DFT results

monoclinic ZrO2 (P21/c, monoclinic), Ti–Hf complex (Ti_Zr–Hf_Zr), charge -2, spin 1, about C1 symmetry, nucleus: Zr with 7 O at 1.98 to 2.32 Å, 3.93 Å from the atom with the most spin by HSE06 (remark: hardly checked against measurements for such a metal; the isotropic part lacks core polarization) -> axial ⁹¹Zr hyperfine coupling b (A∥ = a + 2b) 0.36 MHz